{"formula": "C on O's site near the interface of amorphous Al2O3 on β-Ga2O3(-201)", "case": "0.8 Å into the β-Ga2O3 from interface 1", "xc": "TASK", "remark": "one site in one model; includes a wider rearrangement of the stack; the same calculation in HSE06 missed its lab check", "Fermi-level position of the +4/0 charge-state crossover above the β-Ga2O3 VBM [eV]": 2.12}